{"formula": "Ga2In3PSb4", "sg": "Imm2, #44", "case": "(010) surface plane, d_slab = 8.8 Å", "xc": "LDA", "ionization potential (IP) [eV]": 4.6}
{"formula": "MnK2GeF6", "sg": "R-3, #148", "case": "(10-10) surface plane, d_slab = 7.0 Å", "xc": "HSE06", "ionization potential (IP) [eV]": 5.8}
{"formula": "Ag2CaLi2P2", "sg": "R-3m, #166", "case": "(10-11) surface plane, d_slab = 3.6 Å", "xc": "r2SCAN+D4+SOC", "ionization potential (IP) [eV]": 3.1}
{"formula": "MoTaSe4", "case": "isolated sheet", "xc": "r2SCAN", "ionization potential (IP) [eV]": 5.6}
{"formula": "SrLi2Se2", "sg": "P-3m1, #164", "case": "(11-20) surface plane, d_slab = 10.7 Å", "xc": "HSE12s", "ionization potential (IP) [eV]": 5.4}
{"formula": "Cd2SeTe", "sg": "Pmn2_1, #31", "case": "(100) surface plane, d_slab = 4.5 Å", "xc": "LDA", "ionization potential (IP) [eV]": 5.8}
{"formula": "Nb3SBr7", "sg": "P3m1, #156", "case": "isolated sheet, N = 2 layers", "xc": "HSE06+D3(BJ)", "remark": "doubtful", "ionization potential (IP) [eV]": 6.6}
{"formula": "SbBO3", "sg": "P-1", "case": "sheet, 2 layers", "xc": "rVV10", "ionization potential (IP) [eV]": 5.9}
{"formula": "Sr3SSe2", "sg": "Immm, #71", "case": "(010) surface plane, d_slab = 9.2 Å", "xc": "rSCAN", "ionization potential (IP) [eV]": 4.7}
{"formula": "orthorhombic magnesium tin nitride", "case": "(100) surface plane, d_slab = 11.8 Å", "xc": "HISS", "ionization potential (IP) [eV]": 5.7}
{"formula": "SnCdPb2Se4", "sg": "R3m, #160", "case": "(11-20) surface plane, d_slab = 6.3 Å", "xc": "LDA", "ionization potential (IP) [eV]": 4.9}
{"formula": "tetragonal bismuth(III) oxybromide", "case": "isolated sheet, 1 layer thick", "experimental value": "BiOBr (P4/nmm): ionisation energy = 5.94 eV (as-prepared powder, UPS)", "xc": "r2SCAN+rVV10", "ionization potential (IP) [eV]": 7.6}